Simulation summary

SevenNet-0 (machine-learned potential) predicts that LaLuSi2O7 [C2] has an E_f of -3.28 eV atom⁻¹.

PBEsol predicts that PdCo5 [P-6m2] (remark: doubtful: it includes the strain energy of another functional's geometry) has an E_f of 0.08 eV atom⁻¹.

MACE-MPA-0 (machine-learned potential) gives Cs2PtC2 [P-3m1] an E_f of -0.13 eV atom⁻¹.

PBEsol gives Ba2In2O5 [I4/mmm] an E_f of -1.95 eV atom⁻¹.

PBEsol gives cubic CsSnI3 [Pm-3m] an E_f of -1.12 eV atom⁻¹.

LDA gives Pd4Au3Ag2Sn3 [P-3m1] (remark: doubtful: it includes the strain energy of another functional's geometry) an E_f of -0.27 eV atom⁻¹.

PBE+U predicts that Mg9Gd2Os4Zn8 [I-42m] has an E_f of 0.03 eV atom⁻¹.

PBE predicts that Ta4MoN4Cl4 [P3m1] (remark: doubtful: it includes the strain energy of another functional's geometry) has an E_f of -0.45 eV atom⁻¹.

LDA gives Ni3Si [Fm-3m] (remark: doubtful: it includes the strain energy of another functional's geometry) an E_f of -0.41 eV atom⁻¹. As measured, Ni3Si (Pm-3m) has a formation enthalpy of -149 kJ/mol, or -0.386 eV/atom (298 K).

PET-OMAD-S (machine-learned potential) predicts that InGaAlSb3 [P1] (ordering with P1 symmetry, 56% of pairs unlike) has an E_f of -0.10 eV atom⁻¹.

PBEsol gives LaB3C3 [R3m] an E_f of -0.11 eV atom⁻¹.

PBE+U gives SrCoMn3O8 [R-3m] an E_f of -2.05 eV atom⁻¹.